Calculated properties

Crystal & System & Method & Remark & Result \\
\hline
indium gallium oxide (amorphous, 1 In per 1 Ga) & O atom (bonded to 2 In and 1 Ga at 1.80 to 2.21 Å), defect-free, quenched sample 8 & DFT-r2SCAN & such values missed their lab check; a learned potential made the glass; the sign means little, as η is near 1 & quadrupole coupling C_Q of ¹⁷O 4.46 MHz; field-gradient asymmetry η 0.93 \\
theta-Al$_2$O$_3$ & vacant aluminum site paired with aluminum-site scandium, in the lowest form on its migration path & DFT-PBEsol & a rival form or path lies close; not checked against measurements & lowest principal value of the elastic dipole (positive if it expands the crystal) (charge -3, Fermi level at the valence band top) -9.1 eV; middle principal value of the elastic dipole (positive if it expands the crystal) (charge -3, Fermi level at the valence band top) 9.4 eV; highest principal value of the elastic dipole (positive if it expands the crystal) (charge -3, Fermi level at the valence band top) 17.4 eV \\